{"formula": "Hf4SnC2As", "sg": "P-6m2", "xc": "MACE-MPA-0 (machine-learned potential)", "elastic stiffness coefficient c44 [GPa]": 112.9, "VRH Poisson's ratio": 0.256, "longitudinal wave speed cL in a polycrystal [km s⁻¹]": 4.963, "speed of sound (shear waves, polycrystal) [km s⁻¹]": 2.843, "elastic-constant Debye temperature TD [K]": 368.3}
{"formula": "TlRbHgTe", "sg": "F-43m", "xc": "WC", "elastic stiffness coefficient c44 [GPa]": 0.32, "VRH Poisson's ratio": 0.470, "median optical transition energy [eV]": 2.506}
{"formula": "ZrMo2N3", "sg": "P-6m2", "xc": "PET-OMAD-S (machine-learned potential)", "elastic stiffness coefficient c44 [GPa]": 143.5, "VRH Poisson's ratio": 0.308, "longitudinal wave speed cL in a polycrystal [km s⁻¹]": 7.316, "speed of sound (shear waves, polycrystal) [km s⁻¹]": 3.853, "elastic-constant Debye temperature TD [K]": 588.0}
{"formula": "Au4SrAs2", "sg": "R-3m", "xc": "MACE-MPA-0 (machine-learned potential)", "elastic stiffness coefficient c44 [GPa]": 5.19, "VRH Poisson's ratio": 0.413, "longitudinal wave speed cL in a polycrystal [km s⁻¹]": 2.421, "speed of sound (shear waves, polycrystal) [km s⁻¹]": 0.933, "elastic-constant Debye temperature TD [K]": 113.2}
{"formula": "SrPb2SnTe4", "sg": "P4/mmm", "xc": "MACE-MPA-0 (machine-learned potential)", "elastic stiffness coefficient c44 [GPa]": 11.42, "VRH Poisson's ratio": 0.275, "longitudinal wave speed cL in a polycrystal [km s⁻¹]": 3.120, "speed of sound (shear waves, polycrystal) [km s⁻¹]": 1.739, "elastic-constant Debye temperature TD [K]": 175.5}
{"formula": "NaIrSe2", "sg": "R-3m", "xc": "PET-OMAD-S (machine-learned potential)", "elastic stiffness coefficient c44 [GPa]": 20.05, "VRH Poisson's ratio": 0.287, "longitudinal wave speed cL in a polycrystal [km s⁻¹]": 3.481, "speed of sound (shear waves, polycrystal) [km s⁻¹]": 1.903, "elastic-constant Debye temperature TD [K]": 232.2}
{"formula": "HfZrRh2Sb2", "sg": "R3m", "xc": "PET-MAD-S 1.6+D3(BJ) (machine-learned potential)", "elastic stiffness coefficient c44 [GPa]": 63.00, "VRH Poisson's ratio": 0.305, "longitudinal wave speed cL in a polycrystal [km s⁻¹]": 4.852, "speed of sound (shear waves, polycrystal) [km s⁻¹]": 2.568, "elastic-constant Debye temperature TD [K]": 313.2}
{"formula": "BaB2HfO6", "sg": "R-3", "xc": "MACE-MPA-0+D3(BJ) (machine-learned potential)", "elastic stiffness coefficient c44 [GPa]": 26.32, "VRH Poisson's ratio": 0.312, "longitudinal wave speed cL in a polycrystal [km s⁻¹]": 5.329, "speed of sound (shear waves, polycrystal) [km s⁻¹]": 2.786, "elastic-constant Debye temperature TD [K]": 393.6}